Calculated properties

Compound, Method, Conduction band lineup (In0.5625Ga0.4375As measured from In0.6875Al0.3125As0.75P0.25) [eV], Valence band lineup (In0.6875Al0.3125As0.75P0.25 measured from In0.5625Ga0.4375As) [eV], Calculated energy gap of In0.6875Al0.3125As0.75P0.25 [eV], Calculated energy gap of In0.5625Ga0.4375As [eV]
In0.6875Al0.3125As0.75P0.25/InxGa1−xAs (x = 0.5625) heterojunction on InP(001), HSE06 + SOC, -0.394, -0.241, 1.236, 0.601